DFT results

Compound & Space group & Method & Remark & Result \\
\hline
Ca1 Ru1 Y2 & P4/mmm, #123 & DFT-PBEsol & without LO-TO splitting & highest zone-center phonon frequency 192 cm⁻¹ \\
Ag1 Al3 Ni1 Pt1 & P4mm, #99 & DFT-PBEsol & - & density of states within about 0.2 eV of the Fermi level 0.295 states/eV per atom; shear modulus (Hill average) 44.65 GPa; Young's modulus (Hill average) 121.9 GPa; elastic constant C11 184.2 GPa; elastic constant C12 130.3 GPa; elastic constant C13 140.9 GPa \\
Fe3 Mn2 & Fmmm, #69 & PET-OMat-S (machine-learned potential) & - & volume 11.3 Å³ per atom \\
La3P2Se & Immm & DFT-PBEsol & - & formation energy -1.78 eV per atom \\